First-principles data

V₂CaO₅ [Pmmn, no. 59] (temperature: 300) was studied in Boltzmann equation in PET-OMat, on a structure that the potential relaxed and DFT didn't, where its average κL at 300 K (MLIP, BTE) equals 3.92 W/(m·K), its κL along the highest-κL direction (BTE, MLIP, 300 K) equals 4.99 W/(m·K), its lattice thermal conductivity along the least conductive direction at 300 K (BTE, machine-learned potential) equals 2.68 W/(m·K), its anisotropy factor κ_lat(max)/κ_lat(min) at T = 300 K from the BTE with MLIP force constants equals 1.86, its orientation-averaged phonon thermal conductivity at 300 K excluding phonon-isotope scattering (BTE with MLIP force constants) equals 3.94 W/(m·K) and its mean ratio of phonon linewidth to phonon frequency at 300 K from the Boltzmann equation with MLIP force constants equals 2.38 %.
Within Boltzmann equation in PET-MAD, on a structure that the potential relaxed and DFT didn't, Sc3InO6 [R3] (temperature: 300) is found to have an average κL at 300 K (MLIP, BTE) of 10.06 W/(m·K), a κL along the highest-κL direction (BTE, MLIP, 300 K) of 10.36 W/(m·K), a lattice thermal conductivity along the least conductive direction at 300 K (BTE, machine-learned potential) of 9.91 W/(m·K), an anisotropy factor κ_lat(max)/κ_lat(min) at T = 300 K from the BTE with MLIP force constants of 1.05, an orientation-averaged phonon thermal conductivity at 300 K excluding phonon-isotope scattering (BTE with MLIP force constants) of 10.07 W/(m·K) and a mean ratio of phonon linewidth to phonon frequency at 300 K from the Boltzmann equation with MLIP force constants of 1.61 %.
Be3Sc2Th3O12 [Ia-3d] (temperature: 300) was studied in Boltzmann equation in PET-MAD, on a structure that the potential relaxed and DFT didn't, where its average κL at 300 K (MLIP, BTE) equals 7.59 W/(m·K), its κL along the highest-κL direction (BTE, MLIP, 300 K) equals 7.59 W/(m·K), its lattice thermal conductivity along the least conductive direction at 300 K (BTE, machine-learned potential) equals 7.59 W/(m·K), its anisotropy factor κ_lat(max)/κ_lat(min) at T = 300 K from the BTE with MLIP force constants equals 1.00, its orientation-averaged phonon thermal conductivity at 300 K excluding phonon-isotope scattering (BTE with MLIP force constants) equals 7.60 W/(m·K) and its mean ratio of phonon linewidth to phonon frequency at 300 K from the Boltzmann equation with MLIP force constants equals 1.64 %.
Within Boltzmann equation in PET-MAD, on a structure that the potential relaxed and DFT didn't, Mg3ZnO4 [P-3m1] (temperature: 300) is found to have an average κL at 300 K (MLIP, BTE) of 11.01 W/(m·K), an orientation-averaged phonon thermal conductivity at 300 K excluding phonon-isotope scattering (BTE with MLIP force constants) of 11.68 W/(m·K), a mean ratio of phonon linewidth to phonon frequency at 300 K from the Boltzmann equation with MLIP force constants of 1.84 %, a four-phonon scattering fraction for heat-carrying phonons at 300 K (BTE, MLIP) of 8.9 % and a MLIP-BTE mean free path Λ50 at 50% thermal conductivity accumulation at 300 K of 8.9 nm.
CsSr2I5 [Cmcm] (temperature: 300) was studied in Boltzmann equation in PET-MAD, on a structure that the potential relaxed and DFT didn't, where its average κL at 300 K (MLIP, BTE) equals 0.37 W/(m·K), its κL along the highest-κL direction (BTE, MLIP, 300 K) equals 0.59 W/(m·K), its lattice thermal conductivity along the least conductive direction at 300 K (BTE, machine-learned potential) equals 0.16 W/(m·K), its anisotropy factor κ_lat(max)/κ_lat(min) at T = 300 K from the BTE with MLIP force constants equals 3.62, its orientation-averaged phonon thermal conductivity at 300 K excluding phonon-isotope scattering (BTE with MLIP force constants) equals 0.37 W/(m·K) and its mean ratio of phonon linewidth to phonon frequency at 300 K from the Boltzmann equation with MLIP force constants equals 4.44 %.
Within Boltzmann equation in PET-MAD, on a structure that the potential relaxed and DFT didn't, Cu2AuTaTe4 [P-42m] (temperature: 300) is found to have an average κL at 300 K (MLIP, BTE) of 2.62 W/(m·K), a κL along the highest-κL direction (BTE, MLIP, 300 K) of 2.64 W/(m·K), a lattice thermal conductivity along the least conductive direction at 300 K (BTE, machine-learned potential) of 2.60 W/(m·K), an anisotropy factor κ_lat(max)/κ_lat(min) at T = 300 K from the BTE with MLIP force constants of 1.02, an orientation-averaged phonon thermal conductivity at 300 K excluding phonon-isotope scattering (BTE with MLIP force constants) of 2.63 W/(m·K) and a mean ratio of phonon linewidth to phonon frequency at 300 K from the Boltzmann equation with MLIP force constants of 2.31 %.
Within Boltzmann equation in PET-MAD, on a structure that the potential relaxed and DFT didn't, GaMgLuO₄ [R3m, no. 160] (temperature: 300) is found to have an average κL at 300 K (MLIP, BTE) of 15.37 W/(m·K), a κL along the highest-κL direction (BTE, MLIP, 300 K) of 16.05 W/(m·K), a lattice thermal conductivity along the least conductive direction at 300 K (BTE, machine-learned potential) of 14.02 W/(m·K), an anisotropy factor κ_lat(max)/κ_lat(min) at T = 300 K from the BTE with MLIP force constants of 1.14, an orientation-averaged phonon thermal conductivity at 300 K excluding phonon-isotope scattering (BTE with MLIP force constants) of 15.45 W/(m·K) and a mean ratio of phonon linewidth to phonon frequency at 300 K from the Boltzmann equation with MLIP force constants of 1.90 %.
Within Boltzmann equation in PET-MAD, on a structure that the potential relaxed and DFT didn't, LuSI [Pmmn, no. 59] (temperature: 300) is found to have an average κL at 300 K (MLIP, BTE) of 2.94 W/(m·K), a κL along the highest-κL direction (BTE, MLIP, 300 K) of 4.90 W/(m·K), a lattice thermal conductivity along the least conductive direction at 300 K (BTE, machine-learned potential) of 0.25 W/(m·K), an anisotropy factor κ_lat(max)/κ_lat(min) at T = 300 K from the BTE with MLIP force constants of 19.89, an orientation-averaged phonon thermal conductivity at 300 K excluding phonon-isotope scattering (BTE with MLIP force constants) of 2.96 W/(m·K) and a mean ratio of phonon linewidth to phonon frequency at 300 K from the Boltzmann equation with MLIP force constants of 1.90 %.
TaAg₃Se₄ [P4̄3m, no. 215] (temperature: 300) was studied in Boltzmann equation in PET-MAD, on a structure that the potential relaxed and DFT didn't, where its average κL at 300 K (MLIP, BTE) equals 1.29 W/(m·K), its κL along the highest-κL direction (BTE, MLIP, 300 K) equals 1.29 W/(m·K), its lattice thermal conductivity along the least conductive direction at 300 K (BTE, machine-learned potential) equals 1.29 W/(m·K), its anisotropy factor κ_lat(max)/κ_lat(min) at T = 300 K from the BTE with MLIP force constants equals 1.00, its orientation-averaged phonon thermal conductivity at 300 K excluding phonon-isotope scattering (BTE with MLIP force constants) equals 1.29 W/(m·K) and its mean ratio of phonon linewidth to phonon frequency at 300 K from the Boltzmann equation with MLIP force constants equals 5.75 %.
Sn₂TiO₆ [P4₂/mnm, no. 136] (temperature: 300) was studied in Boltzmann equation in PET-MAD, on a structure that the potential relaxed and DFT didn't, where its average κL at 300 K (MLIP, BTE) equals 19.00 W/(m·K), its κL along the highest-κL direction (BTE, MLIP, 300 K) equals 19.82 W/(m·K), its lattice thermal conductivity along the least conductive direction at 300 K (BTE, machine-learned potential) equals 18.58 W/(m·K), its anisotropy factor κ_lat(max)/κ_lat(min) at T = 300 K from the BTE with MLIP force constants equals 1.07, its orientation-averaged phonon thermal conductivity at 300 K excluding phonon-isotope scattering (BTE with MLIP force constants) equals 19.49 W/(m·K) and its mean ratio of phonon linewidth to phonon frequency at 300 K from the Boltzmann equation with MLIP force constants equals 1.30 %.
Within Boltzmann equation in PET-MAD, on a structure that the potential relaxed and DFT didn't, InNaSb₃As [Pnma, no. 62] (temperature: 300) is found to have an average κL at 300 K (MLIP, BTE) of 0.97 W/(m·K), a κL along the highest-κL direction (BTE, MLIP, 300 K) of 1.78 W/(m·K), a lattice thermal conductivity along the least conductive direction at 300 K (BTE, machine-learned potential) of 0.51 W/(m·K), an anisotropy factor κ_lat(max)/κ_lat(min) at T = 300 K from the BTE with MLIP force constants of 3.49, an orientation-averaged phonon thermal conductivity at 300 K excluding phonon-isotope scattering (BTE with MLIP force constants) of 0.97 W/(m·K) and a mean ratio of phonon linewidth to phonon frequency at 300 K from the Boltzmann equation with MLIP force constants of 3.45 %.
Within Boltzmann equation in PET-MAD, on a structure that the potential relaxed and DFT didn't, CsSb [P2₁/c, no. 14] (temperature: 300) is found to have an average κL at 300 K (MLIP, BTE) of 0.36 W/(m·K), a κL along the highest-κL direction (BTE, MLIP, 300 K) of 0.49 W/(m·K), a lattice thermal conductivity along the least conductive direction at 300 K (BTE, machine-learned potential) of 0.24 W/(m·K), an anisotropy factor κ_lat(max)/κ_lat(min) at T = 300 K from the BTE with MLIP force constants of 2.10, an orientation-averaged phonon thermal conductivity at 300 K excluding phonon-isotope scattering (BTE with MLIP force constants) of 0.36 W/(m·K) and a mean ratio of phonon linewidth to phonon frequency at 300 K from the Boltzmann equation with MLIP force constants of 4.10 %.